Calculated properties

Compound, Case, Theory, Remark, Molecular adsorption energy (negative if bound) [eV]
amorphous SiO₂ with 4.1 OH/nm², "bis(ethylcyclopentadienyl)ruthenium adsorbed on a full inhibitor layer of methanesulfonic acid (bound by MeSO3H + OH* → CH3SO3* + H2O; 3.4 per nm²), less one molecule per cell,, 1.45 nm² supercell", optB88-vdW//r²SCAN+rVV10, not checked against measurements; one patch of a glass that a learned potential made; the slab has a lower form, -1.15